Computed values

Task: estimate the RPBE result for substitutional W on Co sites at the Σ11 (113)[1-10] symmetric tilt grain boundary of fluorite-type CoSi2 (one solute per 0.94 nm² of boundary area) (remark: not checked against measurements).
Answer: segregation energy from its most stable form, off the lattice sites beside an empty Co site, in bulk CoSi2 (negative if bound) (most stable site) -1.65 eV